Calculated properties

Ag3Ni (P-6m2) by DFT (PBEsol) (remark: doubtful) → maximum spin magnetic moment on a single atom 0.101 Bohr magnetons
TiCl2 (Fm-3m) by WC → maximum spin magnetic moment on a single atom 1.866 Bohr magnetons
half-Heusler CoSbZr, keeping the ZrCoBi lattice by DFT-LDA → maximum spin magnetic moment on a single atom 0.000 Bohr magnetons
perovskite F3KV by DFT (PBE) (remark: not the ground state) → maximum spin magnetic moment on a single atom 2.234 Bohr magnetons
HfNi2 (Fd-3m), keeping the HfW2 lattice by DFT (PBEsol) → maximum spin magnetic moment on a single atom 0.000 Bohr magnetons